Computed values

GdPt<sub>2</sub>B<sub>2</sub>C (I4/mmm) by DFT-r2SCAN => maximum local magnetic moment 6.98 μB, saturation magnetization 0.00 T, absolute value of the spin polarization at E<sub>F</sub> 0.0 %, energy of the lowest non-ferromagnetic order relative to the ferromagnetic state -3 meV per magnetic atom